Simulation summary

With r2SCAN ΔSCF on r2SCAN+rVV10 geometries, we obtain for a surface O atom (bonded to H and Si, and to V of the adsorbate; level with the adsorbate-free surface's top heavy atom) beside the adsorbed product of the step O-VCl3* + H2O + H2O → O-VCl2(OH)* + HCl + H2O (earlier: VCl4 binds at O-H and loses Cl as HCl) on (101)-oriented α-cristobalite SiO₂ with a single-silanol surface concentration of 4.9 × 10¹⁴ cm⁻² (adsorbed at a surface density of 0.61 × 10¹⁴ per cm²) (remark: its lab check passed, but had no case like this; the product may have lower forms) a core-level O 1s binding energy (from the vacuum level of the adsorbate-free surface, calibrated to one measured line) of 539.37 eV, a core-level O 1s binding-energy shift (relative to the substrate's own line) of 1.40 eV, an initial-state part of the O 1s shift (relative to the substrate's own line) of 1.20 eV and a final-state (screening) part of the O 1s shift (relative to the substrate's own line) of 0.20 eV.